## Ta3Nb3CN5 (space group Cm, #8)
MACE-MPA-0 (machine-learned potential) results
lowest ω_opt(Γ) (< 0 if imaginary): 106.6 1/cm

## ZnGeSe2 (space group P4mm)
rVV10 results
lowest ω_opt(Γ) (< 0 if imaginary): -40.72 1/cm

## AlP (space group P63mc, #186), using the AlAs cell parameters
RPBE+D3 results
lowest ω_opt(Γ) (< 0 if imaginary): 116.5 1/cm

## InAlAsSb (space group P3m1, #156), (10-10)-plane biaxial strain: +1.5%
DFT-LDA results
lowest ω_opt(Γ) (< 0 if imaginary): 45.67 1/cm

## MoSSe (space group P-6m2, #187), (0001)-plane biaxial strain: -2.4%
PBE+D3(BJ) results
lowest ω_opt(Γ) (< 0 if imaginary): 36.61 1/cm

## MgZnO2 (space group P4/mmm, #123), (100)-plane biaxial strain: -2.25%
DFT (PBE) results
lowest ω_opt(Γ) (< 0 if imaginary): 175.4 1/cm
average high-frequency dielectric constant: 4.226

## W3MoCrN5 (space group P3m1)
SevenNet-l3i5 (machine-learned potential) results
lowest ω_opt(Γ) (< 0 if imaginary): 22.91 1/cm

## Co2Pt3PdSi3 (space group Amm2, #38)
PET-OMat-S (machine-learned potential) results
lowest ω_opt(Γ) (< 0 if imaginary): 33.02 1/cm

## NbAs (space group I41md, #109), [100] axis strained uniaxially by +3%
DFT (PBEsol) results
lowest ω_opt(Γ) (< 0 if imaginary): 146.5 1/cm

## W5Nb (space group Cmmm, #65)
DFT (PBE) results
lowest ω_opt(Γ) (< 0 if imaginary): 61.93 1/cm

## Hg2Sn (space group Fm-3m)
PET-OMat-S (machine-learned potential) results
lowest ω_opt(Γ) (< 0 if imaginary): 55.86 1/cm

## Ta2CO (space group P-6m2, #187)
SevenNet-0 (machine-learned potential) results
lowest ω_opt(Γ) (< 0 if imaginary): -268.2 1/cm